DFT results

Crystal	Space group	Theory	Remark	Result
AuCu2	Fd-3m	PBEsol	-	frequency of the lowest Γ-point optical mode (negative values denote imaginary frequencies) 57.24 cm^-1
orthorhombic barium strontium zirconium oxide BaSrZr2O6	Pmm2, no. 25	rigid-ion Morse (force field)	doubtful	volume per atom 15 Å^3/atom
CuCo5Te8	F-43m	PBEsol	-	density of states within about 0.4 eV of the Fermi energy 0.486 states/eV per atom
hexagonal AuCo2Sn intermetallic	P-6m2, no. 187	r²SCAN	-	density of states within about 0.2 eV of the Fermi energy 0.554 states/eV per atom; ⟨vF⟩ 3.939 10⁵ m/s; spin polarization around the Fermi energy -35.43 %; max. atomic spin moment ms 1.527 Bohr magnetons